Calculated properties

With WC, we obtain for antimony at the ruthenium position (Sb_Ru) in RuAl2 (I4/mmm, no. 139) (1 of 9 replaced) (remark: doubtful: the moment doesn't fit the electron count, so bands are partly filled on this k-mesh) a cell spin magnetic moment of 0.882 μB and a max. atomic spin moment ms of 0.161 μB.
With vdW-DF, we obtain for niobium at the zinc position (Nb_Zn) in ZnTe (P6_422, no. 181) (1 of 12 replaced) a cell spin magnetic moment of 3 μB and a max. atomic spin moment ms of 2.440 μB.
Calculations on V substituting for Sn in ZnSnSb2 (I-42d) (10% V) with hybrid DFT (HSE06) (remark: doubtful: the k-mesh, or the interpolation on it, may be too coarse) yield a cell spin magnetic moment of 3 μB.
Calculations on potassium at the barium position (K_Ba) in Ba2NbIrO6 (Fm-3m, no. 225) (1 of 8 replaced) with DFT (r2SCAN) (remark: doubtful) yield a cell spin magnetic moment of 0.330 μB and a max. atomic spin moment ms of 0.053 μB.
With LDA+U, we obtain for tungsten at the titanium position (W_Ti) in LiNbO3-type MgTiO3 (1 of 8 replaced) a cell spin magnetic moment of 2 μB and a max. atomic spin moment ms of 1.053 μB.
Calculations on D019 Fe3Ga with HISS yield a cell spin magnetic moment of 50.14 μB and a max. atomic spin moment ms of 2.976 μB. In the lab, Fe3Ga (Fm-3m) shows an ordered moment of 1.5 μB (for Fe, 298 K, site A).
With hybrid DFT (HSE06), we obtain for platinum at the rhodium position (Pt_Rh) in MnRh2S4 (I4_1/amd, no. 141) (1 of 8 replaced) (remark: doubtful) a cell spin magnetic moment of 0.000 μB and a max. atomic spin moment ms of 4.378 μB.
Calculations on lead at the bismuth position (Pb_Bi) in a sheet of NiBi2F8 (1 of 6 replaced) with SCAN+rVV10 (remark: not the ground state) yield a cell spin magnetic moment of 7 μB and a max. atomic spin moment ms of 1.820 μB.